Calculated properties

isolated system of one neutral carbon atom and one neutral xenon atom, lowest-energy state found, zero impact parameter, as a function of c.m. collision energy by scalar-relativistic MP2 (remark: not checked against measurements) => r<sub>min</sub>(E = 1000 eV) 0.4404 Å, r<sub>min</sub>(E = 3000 eV) 0.2776 Å